Simulation summary

| crystal | space group | theory | remark | effective mass of electrons [m_e] |
|---|---|---|---|---|
| orthorhombic K3Rb3OTe2 | Fmm2 | PBEsol | - | 0.26 |
| Sn2Zn2Se3Te | Cm | PBEsol | doubtful: the gap is so narrow that the bands may be inverted | 0.21 |
| rhombohedral InSbGeSe4 | R3m | LAK | - | 0.27 |
| rhombohedral Zn2Cd2CaSe5 | R3m | r²SCAN | - | 0.13 |
| tetragonal SnGa2S | I-42d | r2SCAN+SOC | - | 0.05 |
| BeCuGaSe3 | Cm | PBEsol+D3(BJ) | - | 0.12 |
| orthorhombic Zn2MgSe3 | Cmc21 | r2SCAN+D3(BJ) | - | 0.16 |
| tetragonal CuAg2AsS4 | I-4 | mTASK | - | 0.22 |
| monoclinic PtAs2 | C2/c | LDA | - | 0.11 |
| tetragonal BeLi2SiTe4 | I-4 | LDA | - | 0.59 |
| rhombohedral CaSrS2 | R-3m | GLLB-SC | - | 0.45 |
| orthorhombic AgYPbS2Se | Cmcm | LMBJ | - | 0.48 |